{"formula": "LiCuCl2", "sg": "P3m1", "case": "(11-20) surface, 3.9 Å film", "xc": "PBE+D3", "electron affinity [eV]": 2.6}
{"formula": "NiPtCo(11-20) surface", "sg": "P3m1, trigonal", "case": "6.5 Å film", "xc": "DFT (PBEsol)", "mean distance to the closest neighbouring atom [Å]": 2.398, "slab thickness between the outermost nuclei [Å]": 5.303, "minimum interatomic distance [Å]": 2.316}
{"formula": "AlInAsSb(11-20) surface", "sg": "P3m1, trigonal", "case": "13.0 Å film", "xc": "HSE06 hybrid DFT", "electron affinity [eV]": 3.8}
{"formula": "bcc Fe", "sg": "Im-3m", "xc": "r2SCAN meta-GGA", "mean density of states in a window of roughly ±0.2 eV centred on EF [states/eV per atom]": 0.705, "average band velocity magnitude at EF [10⁵ m/s]": 4.431, "spin polarisation near the Fermi level [%]": -48.58, "highest spin moment of any atom [Bohr magnetons]": 2.672, "measured": "ordered moment 2.2 μB (bcc, for Fe, 0 K, neutron diffraction)"}
{"formula": "Si₂GeC", "sg": "P-4m2, tetragonal", "xc": "DFT-LDA", "mean density of states in a window of roughly ±0.4 eV centred on EF [states/eV per atom]": 0.167, "highest Γ-point phonon frequency of the simulation cell [cm^-1]": 630.8}
{"formula": "Zr₃C", "sg": "P6₃22, hexagonal", "xc": "r2SCAN meta-GGA", "mean density of states in a window of roughly ±0.4 eV centred on EF [states/eV per atom]": 0.872}
{"formula": "NbVC₂(11-20) surface", "sg": "P-6m2, hexagonal", "case": "9.1 Å film", "xc": "DFT (PBEsol)", "mean distance to the closest neighbouring atom [Å]": 1.973, "slab thickness between the outermost nuclei [Å]": 7.598, "minimum interatomic distance [Å]": 1.493}
{"formula": "chalcopyrite-type ZnGeP₂(110) surface", "case": "7.8 Å film", "xc": "DFT (PBE)", "mean distance to the closest neighbouring atom [Å]": 2.325, "slab thickness between the outermost nuclei [Å]": 6.513, "minimum interatomic distance [Å]": 2.251}
{"formula": "FeO(101) surface", "sg": "P4₂/mmc, tetragonal", "case": "7.3 Å film", "xc": "revPBE", "remark": "not the ground state; doubtful: it includes the strain energy of another functional's geometry", "surface energy γ [J m⁻²]": 0.5}
{"formula": "Zn₂CdHgS₄", "sg": "P3m1, trigonal", "case": "Al replacing Zn (Al_{Zn}) (site 2 of 2), 1 in 8", "xc": "PBE+D3(BJ)", "remark": "doubtful: it includes the strain energy of another functional's geometry", "substitution energy E_sub [eV]": 0.3}
{"formula": "YF₃(010) surface", "sg": "Pnma, orthorhombic", "case": "6.9 Å film", "xc": "DFT (PBE)", "surface energy γ [J m⁻²]": 0.3}
{"formula": "TiZr₃N₂", "sg": "Amm2, orthorhombic", "xc": "PET-OMat-S (machine-learned potential)", "isotropic shear modulus μ (Hill approximation) [GPa]": 105.5, "Hill Young's modulus EH [GPa]": 263.1}
{"formula": "NbPBr", "sg": "P-6m2, hexagonal", "case": "neutral P-on-Nb antisite defect (P_{Nb}) (next to 6 P), under -0.75% of biaxial strain in the (0001) plane, 24-atom cell, from the pure elements", "xc": "PET-OMAD-S (machine-learned potential)", "remark": "doubtful: it includes the strain energy of another functional's geometry", "defect formation enthalpy ΔHf [eV]": 2.0}
{"formula": "Al₅P₂As₃(010) surface", "sg": "Cm, monoclinic", "case": "5.9 Å film", "xc": "DFT (PBEsol)", "mean distance to the closest neighbouring atom [Å]": 2.381, "slab thickness between the outermost nuclei [Å]": 4.479, "minimum interatomic distance [Å]": 2.329}
{"formula": "ZnLiP", "case": "(110)-oriented slab, about 14 Å thick, with Ag for the outermost Li", "xc": "DFT (PBE)", "calculated band gap [eV]": 0.6}
{"formula": "Rh₂S₃(0001) surface", "sg": "R-3c, rhombohedral", "case": "10.6 Å film", "xc": "LAK", "remark": "doubtful: it includes the strain energy of another functional's geometry", "surface energy γ [J m⁻²]": 1.0}
{"formula": "Al₈Te₄SeS₃", "case": "two-dimensional structure", "xc": "r2SCAN meta-GGA", "effective mass of electrons [mₑ]": 0.46}
{"formula": "Zn₃SSe₂", "sg": "R3, rhombohedral", "xc": "DFT (PBEsol)", "ΔHf [eV per atom]": -0.7}
{"formula": "trigonal GeSb₂Te₄(10-11) surface", "case": "7.5 Å film", "xc": "DFT (PBE)", "surface energy γ [J m⁻²]": 0.2}
{"formula": "Sn₂CuAu(11-20) surface", "sg": "P-3m1, trigonal", "case": "4.2 Å film", "xc": "PET-OMAD-S (machine-learned potential)", "surface energy γ [J m⁻²]": 0.8}
{"formula": "ZrHfO₄", "sg": "P2₁/m, monoclinic", "xc": "DFT (PBEsol)", "calculated minimum direct band gap [eV]": 4.315}
{"formula": "GaTlSe₂", "sg": "I4/mcm, tetragonal", "xc": "r2SCAN meta-GGA", "ΔHf [eV per atom]": -0.7}
{"formula": "InGaPAs", "sg": "R3m", "case": "neutral Ga vacancy, 28-atom cell, from the pure elements", "xc": "RPBE", "remark": "doubtful: it includes the strain energy of another functional's geometry", "defect formation enthalpy ΔHf [eV]": 1.7}
{"formula": "chalcopyrite CuAlSe2", "sg": "I-42d", "case": "(110) surface, 6.0 Å film", "xc": "RPBE", "electron affinity [eV]": 4.5}
{"formula": "TiLa₂MgO₆(11-20) surface", "sg": "R-3, rhombohedral", "case": "8.4 Å film", "xc": "PET-OMat-S (machine-learned potential)", "surface energy γ [J m⁻²]": 0.9}
{"formula": "Ga₄InAlP₄As₂", "sg": "Cm, monoclinic", "xc": "DFT (PBEsol)", "cell volume per atom [Å^3/atom]": 22}
{"formula": "Al₂GaInO₆", "sg": "R3, rhombohedral", "xc": "DFT-LDA", "directionally averaged hole effective mass (harmonic mean) [mₑ]": 1.680, "mixing enthalpy with respect to R3c GaAlO₃ and R3c InAlO₃ [meV per atom]": 17.05}
{"formula": "BaHg2Si2Se7", "sg": "Pc", "case": "neutral Se-on-Si antisite (site 2 of 2), 24-atom cell", "xc": "HSE06@PBE", "calculated largest gap near EF [eV]": 1.467, "calculated ε(lowest unoccupied) − ε(highest occupied) [eV]": 1.467}
{"formula": "PdNa₂C₂", "sg": "P-3m1, trigonal", "case": "neutral native Na interstitial (Naᵢ), 30-atom cell, from the pure elements", "xc": "MACE-MPA-0 (machine-learned potential)", "defect formation enthalpy ΔHf [eV]": 0.1}
{"formula": "Sn₃SeTe₂(11-20) surface", "sg": "P-3m1, trigonal", "case": "8.7 Å film", "xc": "HSE06@PBE", "ionization potential (IP) [eV]": 4.6}
{"formula": "wurtzite AlN", "case": "C replacing N (C_{N}), 5.56% C", "xc": "DFT (PBEsol)", "total magnetic moment per cell [Bohr magnetons]": 0.998, "highest spin moment of any atom [Bohr magnetons]": 0.276}
{"formula": "NbTiZrN₃(010) surface", "sg": "Imm2, orthorhombic", "case": "6.6 Å film", "xc": "r2SCAN meta-GGA", "surface energy γ [J m⁻²]": 1.5}